Computed values

amorphous In-Ga-Zn oxide (In:Ga:Zn = 10:1:1), In atom (bonded to 6 O; 3.63 Å from the defect) at an O vacancy (charge 0; the missing O was bonded to 3 In; nearest metals In at 1.8 Å, In at 2.3 Å, In at 2.3 Å, In at 3.1 Å and In at 3.6 Å)
functional: r²SCAN
remark: not checked against measurements; a learned potential made the glass; it may ionize in a larger cell; with the core hole its sign may differ
initial-state In 1s binding energy relative to the average for indium in the defect-free film: -0.22 eV
ΔEB(In 1s, initial state) with respect to the same site in the defect-free cell: -0.24 eV

melt-quenched amorphous InGaZnO4 (quench rate 3 K/ps), In atom (bonded to 5 O; 2.27 Å from the defect) at an O vacancy (charge +2; the missing O was bonded to 1 In, 1 Ga and 1 Zn; nearest metals Ga at 2.2 Å, In at 2.3 Å, Zn at 2.3 Å, Zn at 2.7 Å and Zn at 3.2 Å)
functional: r²SCAN
remark: not checked against measurements; a learned potential made the glass; without the cell's charged background, about 0.2 eV higher per unit of positive charge; with the core hole its sign may differ
initial-state In 1s binding energy relative to the average for indium in the defect-free film: 0.38 eV
ΔEB(In 1s, initial state) with respect to the same site in the defect-free cell: 0.22 eV

a-In–Ga–Zn–O with cation ratio In:Ga:Zn = 3:1:1, In atom (bonded to 5 O; to 6 O without the defect; 2.41 Å from the defect) at an O vacancy holding one H (charge +1; as H on metal; the missing O was bonded to 2 In and 2 Zn; nearest metals Zn at 2.0 Å, In at 2.1 Å, In at 2.4 Å, Zn at 2.6 Å and Zn at 3.1 Å)
functional: r²SCAN
remark: not checked against measurements; a learned potential made the glass; without the cell's charged background, about 0.2 eV higher per unit of positive charge; with the core hole its sign may differ
initial-state In 1s binding energy relative to the average for indium in the defect-free film: 0.46 eV
ΔEB(In 1s, initial state) with respect to the same site in the defect-free cell: 0.46 eV

a-InZnO (In:Zn = 1:1), In atom (bonded to 4 O; to 5 O without the defect; 2.71 Å from the defect) at an O vacancy (charge +2; the missing O was bonded to 4 In; nearest metals In at 1.8 Å, In at 2.3 Å, In at 2.7 Å, In at 2.7 Å and In at 3.4 Å)
functional: r²SCAN
remark: not checked against measurements; a learned potential made the glass; the structure isn't a minimum in HSE06; includes a lasting rearrangement of the glass; without the cell's charged background, about 0.2 eV higher per unit of positive charge; with the core hole its sign may differ
initial-state In 1s binding energy relative to the average for indium in the defect-free film: 0.34 eV
ΔEB(In 1s, initial state) with respect to the same site in the defect-free cell: -0.17 eV

a-In–Ga–Zn–O with cation ratio In:Ga:Zn = 4:1:1, In atom (bonded to 5 O; 2.42 Å from the defect) at an O vacancy (charge +2; the missing O was bonded to 3 In and 1 Ga; nearest metals In at 2.2 Å, Ga at 2.2 Å, In at 2.4 Å, In at 2.7 Å and Zn at 3.0 Å)
functional: r²SCAN
remark: not checked against measurements; a learned potential made the glass; includes a lasting rearrangement of the glass; without the cell's charged background, about 0.2 eV higher per unit of positive charge; with the core hole its sign may differ
initial-state In 1s binding energy relative to the average for indium in the defect-free film: 0.46 eV
ΔEB(In 1s, initial state) with respect to the same site in the defect-free cell: 0.51 eV

a-In–Ga–Zn–O with cation ratio In:Ga:Zn = 2:1:1, In atom (bonded to 5 O; 2.59 Å from the defect) at an O vacancy (charge 0; the missing O was bonded to 3 In and 1 Zn; nearest metals Zn at 1.7 Å, In at 1.8 Å, In at 2.2 Å, In at 2.6 Å and Zn at 3.5 Å)
functional: r²SCAN
remark: not checked against measurements; a learned potential made the glass; with the core hole its sign may differ
initial-state In 1s binding energy relative to the average for indium in the defect-free film: 0.37 eV
ΔEB(In 1s, initial state) with respect to the same site in the defect-free cell: 0.32 eV

a-In–Ga–Zn–O with cation ratio In:Ga:Zn = 2:1:3, In atom (neighbours O at 2.10, 2.14, 2.17, 2.21, 2.29 and 2.51 Å; nearest metal Zn at 2.90 Å; 2.34 Å from the defect) at interstitial H (charge +1; as a hydroxyl; nearest metals Zn at 2.3 Å, In at 2.3 Å, Zn at 2.4 Å, Ga at 2.7 Å and Zn at 3.0 Å)
functional: r²SCAN
remark: not checked against measurements; a learned potential made the glass; without the cell's charged background, about 0.2 eV higher per unit of positive charge; with the core hole its sign may differ
initial-state In 1s binding energy relative to the average for indium in the defect-free film: 0.40 eV
ΔEB(In 1s, initial state) with respect to the same site in the defect-free cell: 0.39 eV

a-InGaO (In:Ga = 3:1), In atom (bonded to 4 O and 1 H; to 6 O without the defect; 1.79 Å from the defect) at an O vacancy holding two H (charge +2; as one H on metal and a hydroxyl; the missing O was bonded to 1 In and 2 Ga; nearest metals In at 1.8 Å, Ga at 1.8 Å, Ga at 2.7 Å, Ga at 2.9 Å and Ga at 3.5 Å)
functional: r²SCAN
remark: not checked against measurements; a learned potential made the glass; without the cell's charged background, about 0.2 eV higher per unit of positive charge; with the core hole its sign may differ
initial-state In 1s binding energy relative to the average for indium in the defect-free film: 0.35 eV
ΔEB(In 1s, initial state) with respect to the same site in the defect-free cell: 0.15 eV

In2O3 (amorphous), In atom (with a share of the trapped electrons; neighbours O at 2.18, 2.25, 2.25 and 2.26 Å; nearest metal In at 3.08 Å; 1.91 Å from the defect) at an O vacancy holding one H (charge -1; as H on metal; the missing O was bonded to 3 In; nearest metals In at 1.8 Å, In at 1.9 Å, In at 2.2 Å, In at 3.5 Å and In at 3.5 Å)
functional: r²SCAN
remark: not checked against measurements; a learned potential made the glass; it may ionize in a larger cell; metals trap two of the electrons, and in HSE06 such forms are almost never as stable as charge +1; without the cell's charged background, about 0.2 eV higher per unit of positive charge; with the core hole its sign may differ
initial-state In 1s binding energy relative to the average for indium in the defect-free film: 0.39 eV
ΔEB(In 1s, initial state) with respect to the same site in the defect-free cell: 0.15 eV

a-In–Ga–Zn–O with cation ratio In:Ga:Zn = 3:1:2, In atom (bonded to 6 O; 3.95 Å from the defect) at an O vacancy holding one H (charge +1; as H on metal; the missing O was bonded to 2 In, 1 Ga and 1 Zn; nearest metals In at 2.0 Å, In at 2.2 Å, Ga at 2.3 Å, Zn at 2.9 Å and Ga at 3.3 Å)
functional: r²SCAN
remark: not checked against measurements; a learned potential made the glass; without the cell's charged background, about 0.2 eV higher per unit of positive charge; with the core hole its sign may differ
initial-state In 1s binding energy relative to the average for indium in the defect-free film: 0.09 eV
ΔEB(In 1s, initial state) with respect to the same site in the defect-free cell: 0.03 eV

a-In–Ga–Zn–O with cation ratio In:Ga:Zn = 1:4:1, In atom (bonded to 5 O; to 6 O without the defect; 2.61 Å from the defect) at an O vacancy (charge +2; the missing O was bonded to 2 In and 1 Ga; nearest metals Ga at 2.2 Å, In at 2.5 Å, In at 2.6 Å, Ga at 3.1 Å and In at 3.4 Å)
functional: r²SCAN
remark: not checked against measurements; a learned potential made the glass; without the cell's charged background, about 0.2 eV higher per unit of positive charge; with the core hole its sign may differ
initial-state In 1s binding energy relative to the average for indium in the defect-free film: 0.15 eV
ΔEB(In 1s, initial state) with respect to the same site in the defect-free cell: 0.44 eV

amorphous In-Ga-Zn oxide (In:Ga:Zn = 4:2:3), In atom (bonded to 5 O; to 6 O without the defect; 2.72 Å from the defect) at an O vacancy (charge +2; the missing O was bonded to 2 In, 1 Ga and 1 Zn; nearest metals In at 2.0 Å, Zn at 2.3 Å, Ga at 2.3 Å, In at 2.7 Å and In at 3.4 Å)
functional: r²SCAN
remark: not checked against measurements; a learned potential made the glass; the structure isn't a minimum in HSE06; without the cell's charged background, about 0.2 eV higher per unit of positive charge; with the core hole its sign may differ
initial-state In 1s binding energy relative to the average for indium in the defect-free film: -0.04 eV
ΔEB(In 1s, initial state) with respect to the same site in the defect-free cell: 0.04 eV

amorphous In-Ga oxide (In:Ga = 1:1), In atom (bonded to 5 O; 2.92 Å from the defect) at an O vacancy (charge 0; the missing O was bonded to 1 In and 2 Ga; nearest metals Ga at 1.7 Å, Ga at 1.7 Å, In at 2.5 Å, In at 2.9 Å and Ga at 3.2 Å)
functional: r²SCAN
remark: not checked against measurements; a learned potential made the glass; with the core hole its sign may differ
initial-state In 1s binding energy relative to the average for indium in the defect-free film: 0.24 eV
ΔEB(In 1s, initial state) with respect to the same site in the defect-free cell: -0.03 eV